First-principles data

Hg₃Se₂Te [#156] was studied in r2SCAN, where its lowest optical phonon at the zone centre (negative if imaginary) equals 14.15 cm⁻¹.
CdAlPSe [R3m] was studied in r2SCAN, where its lowest optical phonon at the zone centre (negative if imaginary) equals 64.86 cm⁻¹.
Within r2SCAN, Al₅As₄Sb [#119] is found to have a lowest optical phonon at the zone centre (negative if imaginary) of 64.67 cm⁻¹, a mean lattice thermal conductivity at 300 K of 47.78 W/(m K), a lattice thermal conductivity across the c axis at 300 K of 56.70 W/(m K) and a mean lattice thermal conductivity at 300 K with a single isotope of each element of 48.31 W/(m K).
Within PET-MAD-S 1.6+D3(BJ) (machine-learned potential), 3R-moly disulfide (+2% uniaxial strain along [1-100], other dimensions held) is found to have a lowest optical phonon at the zone centre (negative if imaginary) of 259.5 cm⁻¹.
Within PET-MAD-S 1.6 (machine-learned potential), ScAl₅N₆ [#156] is found to have a lowest optical phonon at the zone centre (negative if imaginary) of 84.38 cm⁻¹, a mean lattice thermal conductivity at 300 K of 97.12 W/(m K), a lattice thermal conductivity across the c axis at 300 K of 125.7 W/(m K), a lattice thermal conductivity along the c axis at 300 K of 39.92 W/(m K) and a mean lattice thermal conductivity at 300 K with a single isotope of each element of 97.20 W/(m K).
Within r2SCAN+D3(BJ), Y₃C₂ [#166] is found to have a lowest optical phonon at the zone centre (negative if imaginary) of 78.44 cm⁻¹.
Within rVV10, C₅H₃ClN₂O₂ [#1] (at 4 GPa) is found to have a lowest optical phonon at the zone centre (negative if imaginary) of 82.04 cm⁻¹.
Within PBEsol, YRhPtPd [#47] is found to have a lowest optical phonon at the zone centre (negative if imaginary) of 113.1 cm⁻¹, an electron-phonon coupling constant λ of 0.400 and an electrons' mean free path at 300 K of 4.827 nm.
ZrTiC₂ [#164] was studied in HSE06, where its lowest optical phonon at the zone centre (negative if imaginary) equals -316.1 cm⁻¹.
Within PET-OMat-S (machine-learned potential), AgAlIn₂ [#38] is found to have a lowest optical phonon at the zone centre (negative if imaginary) of 65.88 cm⁻¹.
Zn₂SiO₄ (zinc orthosilicate) [#74] was studied in HISS, where its lowest optical phonon at the zone centre (negative if imaginary) equals 105.2 cm⁻¹.
Within LDA, Cs₂CdS₂ [#72] is found to have a lowest optical phonon at the zone centre (negative if imaginary) of 44.51 cm⁻¹.